DFT results

We ran HSEsol on a two-dimensional crystal of Si$_3$H (No. 164) (N = 2 layers) and found that its ionisation energy is 5.03 eV.
When SnGeSi$_2$O$_8$ (No. 1) is calculated with PBE, the mean atomic volume is 15.1 A^3/atom.
We ran PBEsol on Li$_2$NbBiO$_6$ (No. 148) and found that its harmonic mean of the directional hole effective masses is 2.014 m₀, its G$_H$ is 77.53 GPa, its modulus of elasticity (Hill average) is 193.4 GPa, its elastic tensor component C$_{11}$ is 228.1 GPa and its elastic tensor component C$_{12}$ is 56.10 GPa.
When TlYS$_2$ (No. 166) is calculated with PBEsol, the calculated largest spacing between adjacent energy levels near the Fermi level is 1.363 eV and the calculated energy gap between occupied and unoccupied states is 1.363 eV.
When the (11-20) surface of Al5P2As3 (R3m) (4.0 Å film) is calculated with PBE+D4 (remark: doubtful: it includes the strain energy of another functional's geometry), the surface energy per unit area is 0.83 J m⁻².
We ran PBEsol on Mo substituting for Ti in ZrTi2N3 (P-3m1) (1 in 8) and found that its electronic DOS in a window of about ±0.4 eV centered on the Fermi energy is 0.391 states/eV per atom.
When the (11$\bar{2}$0) ordered Sc$_{0.5}$Al$_{0.5}$N surface (No. 156) (6.7 Å slab) is calculated with vdW-DF-C09, the CBM depth below vacuum is 1.99 eV.
When a two-dimensional crystal of LuInAsCl is calculated with PBE (remark: doubtful), the CBM depth below vacuum is 3.16 eV.
We ran r2SCAN on the (110) Zn$_3$SO$_2$ surface (No. 36) (15.3 Å slab) and found that its CBM depth below vacuum is 4.49 eV.
We ran SCAN on a substitutional P impurity at the Si site (site 4 of 6) in ordered Ge$_{0.4}$Si$_{0.6}$ (No. 8) (on 1 of 18 sublattice sites) (remark: doubtful: it includes the strain energy of another functional's geometry) and found that its substitution energy is 0.44 eV.
When ordered GaP$_{0.5}$Sb$_{0.5}$ (No. 156) is calculated with PBEsol, the ΔE$_f$ is -0.17 eV/atom.
When a substitutional Ga impurity at the Zn site (site 3 of 3) in ordered Mg$_{0.4}$Zn$_{0.6}$O (No. 160) (11.1% Ga doping) is calculated with PBEsol, the calculated largest spacing between adjacent energy levels near the Fermi level is 0.778 eV and the calculated energy gap between occupied and unoccupied states is 0.000 eV. In the lab, Mg0.4Zn0.6O (alloy, wurtzite, P63mc) shows an optical gap of 4.35 eV (film, 298 K, approximate, excitonic absorption edge, barrier layers, optical transmittance).
When a neutral Te-on-In antisite in InSbTe3 (R3m) (35-atom cell) is calculated with optB88-vdW (remark: doubtful), the electronic DOS in a window of about ±0.4 eV centered on the Fermi energy is 0.283 states/eV per atom.
We ran PBEsol on Ti$_3$SnO$_8$ (No. 156) and found that its ΔE$_f$ is -2.61 eV/atom.
We ran optB88-vdW on Hf$_4$S$_2$Se$_3$Te$_3$ (No. 156) and found that its electronic DOS in a window of about ±0.4 eV centered on the Fermi energy is 0.196 states/eV per atom.
When the (100) RuNiSi$_4$ surface (No. 12) (6.2 Å slab) is calculated with PBE (remark: doubtful: it includes the strain energy of another functional's geometry), the surface energy per unit area is 1.16 J m⁻².
We ran HSE06 on ZrGe$_2$Si$_3$N$_8$ (No. 6) and found that its calculated E$_g$ is 3.66 eV.
When the (11$\bar{2}$0) AlB$_2$P$_3$ surface (No. 156) (3.4 Å slab) is calculated with RPBE, the calculated E$_g$ is 1.53 eV.
We ran MACE-MPA-0 (machine-learned potential) on a neutral Cu-on-Al antisite (next to 6 Al, 3 Cu and 2 Pt) in PtCuAl3 (P3m1) (30-atom cell, from the pure elements) and found that its E$_{form}$ is 0.52 eV.
We ran PBE on a substitutional O impurity at the N site (next to 3 Sn and 1 Zr) in Zr$_3$Sn$_3$N$_8$ (No. 166) (on 1 of 16 sublattice sites) and found that its cell parameter a is 6.477 angstrom, its c is 16.04 angstrom, its mean distance between the dopant and its 4 nearest neighbours is 2.258 angstrom and its atomic volume change ΔΩ/Ω$_0$ is 0.806 %.
When Cu2O (Pn-3m) is calculated with PBE, the cell parameter a is 4.295 angstrom, the theoretical density is 5.996 g/cm³, the mean distance to the closest neighbouring atom is 1.860 angstrom and the minimum interatomic distance is 1.860 angstrom. Measurements on it find a = 4.27 Å (cuprite, 299 K) and a density of 6.1 g/cm³.
When B substituting for C in Hf2CSi (Imm2) (1 in 8) is calculated with r2SCAN, the substitution energy is -0.49 eV.
We ran r2SCAN on La$_2$ThIr$_3$Cd$_3$ (No. 38) and found that its calculated E$_g$ is 0.00 eV.
When ZnCd$_4$SSe$_2$Te$_2$ (No. 8) is calculated with Stillinger-Weber (force field), the compression modulus is 53 GPa.
When NbP (I41md) is calculated with revPBE (remark: doubtful: it includes the strain energy of another functional's geometry), the ΔE$_f$ is -0.99 eV/atom.
We ran LDA on a neutral S vacancy (site 3 of 3) in a sheet of W4SeS7 (36-atom cell) (remark: doubtful) and found that its ionisation energy is 5.98 eV.
We ran PBE on the (010) OsSbSe surface (No. 14) (6.3 Å slab) and found that its CBM depth below vacuum is 4.43 eV.
When a neutral Mg vacancy in perovskite KMgF$_3$ (40-atom supercell, referenced to the pure elements) is calculated with PBE+D3 (remark: doubtful: it includes the strain energy of another functional's geometry), the E$_{form}$ is 12.74 eV.
We ran HSE06 on a two-dimensional crystal of CrSBr (No. 59) (N = 2 layers) and found that its ionisation energy is 6.93 eV.
We ran PET-MAD-S 1.6 (machine-learned potential) on a neutral Hf vacancy in HfNb$_2$TiSi$_4$ (No. 160) (32-atom supercell, referenced to the pure elements) and found that its E$_{form}$ is 3.19 eV.
We ran PBE on AgAl$_3$ (No. 12) and found that its minimum interatomic distance is 2.813 angstrom.
When the (11-20) surface of RhCo (R-3m) (6.5 Å film) is calculated with r2SCAN, the electronic DOS in a window of about ±0.2 eV centered on the Fermi energy is 0.812 states/eV per atom, the spin polarization around the Fermi energy is -62.09 % and the maximum spin magnetic moment on a single atom is 2.163 Bohr magnetons.